Calculations on pyrochlore Mn2Ho2O7 with r2SCAN+U yield a K0 of 213 GPa.
With r2SCAN+rVV10, we obtain for CdMg4Se5 (Cmc2_1, #36) a K0 of 51 GPa.
With r2SCAN, we obtain for SnCd2GeP4 (I-4, #82) a K0 of 69 GPa.
With r2SCAN+U, we obtain for VYO3 (Pnma, #62) a K0 of 198 GPa.
Calculations on ZnLi3 (I4/mmm, #139) with r2SCAN+rVV10 yield a K0 of 25 GPa.
With r2SCAN, we obtain for LaLiF4 (I4_1/a, #88) a K0 of 74 GPa.
With r2SCAN, we obtain for GaNb2Ta (Cmmm, #65) a K0 of 171 GPa.
Calculations on Ni3ZnMgO8 (R3m, #160) with r2SCAN+U yield a K0 of 140 GPa.